- elementary step MoO2F2* → MoO2F* + F* on Zn-covered Mo(110) with 14.3 preadsorbed Zn atoms per nm², slab cell with a surface area of 1.12 nm²: rev-vdW-DF2 transition-state Mo–F bond length for the bond being broken 3.14 Å, absolute value of the transition-state imaginary frequency, frozen slab 59 1/cm, net atomic Bader charges summed over the adsorbate in the transition state -1.29 e, ZPE correction to the forward barrier -0.04 eV